Simulation summary

formula & space group & case & method & remark & result \\
\hline
monoclinic HfO2 & P21/c & Lu on Hf's site next to N on O's site & HSE06 & the host may rearrange around Lu_Hf–N_O(+1) & ε(1+/2-) − E$_{v}$ 2.05 eV; E$_{c}$ − ε(1+/2-) 3.64 eV \\
Cd4Te2SeS & I-42m & interstitial H & r²SCAN+rVV10 with HSE06 band edges & further charges may be stable & ε(1+/1-) − E$_{v}$ 1.30 eV; E$_{c}$ − ε(1+/1-) 0.08 eV \\
CaY2O4 & Cmcm & Y on Ca's site & r²SCAN with HSE06 band edges & further charges may be stable & ε(1+/0) − E$_{v}$ 4.70 eV; E$_{c}$ − ε(1+/0) 0.02 eV \\
hexagonal Nb$_{2}$Sr$_{4}$O$_{9}$ & P6$_{3}$/m, no. 176 & V$_{O}$ center, Wyckoff 12i, at 0.08 0.35 0.6 in direct coordinates & HSE06 & further charges may be stable & ε(2+/1+) − E$_{v}$ 3.28 eV; E$_{c}$ − ε(2+/1+) 2.13 eV; ε(1+/0) − E$_{v}$ 3.74 eV; E$_{c}$ − ε(1+/0) 1.67 eV \\
monoclinic Ti$_{4}$Lu$_{2}$O$_{11}$ & C2/c, no. 15 & V$_{Ti}$ center, crystallographic site 8f, atomic coordinates (0.03, 0.48, 0.4) & r²SCAN with HSE06 band edges & - & ε(1-/2-) − E$_{v}$ 2.00 eV; E$_{c}$ − ε(1-/2-) 2.81 eV; ε(2-/4-) − E$_{v}$ 2.14 eV; E$_{c}$ − ε(2-/4-) 2.67 eV \\
BaSe2 & C2/c & Br on Se's site & r²SCAN+rVV10 with HSE06 band edges & - & ε(1+/1-) − E$_{v}$ 0.66 eV; E$_{c}$ − ε(1+/1-) 0.98 eV \\
Pt$_{2}$Bi$_{2}$O$_{7}$ pyrochlore & - & Cl$_{O}$ center, crystallographic site 48f, atomic coordinates (0.42, 0.12, 0.12) & DD-RSH-CAM & further charges may be stable & ε(1+/0) − E$_{v}$ 1.82 eV; E$_{c}$ − ε(1+/0) 0.63 eV \\
monoclinic Sn$_{2}$Zr$_{3}$Se$_{8}$ & C2/m, no. 12 & H$_{i}$ center & DD-RSH-CAM & - & ε(1+/0) − E$_{v}$ 0.85 eV; E$_{c}$ − ε(1+/0) 0.00 eV \\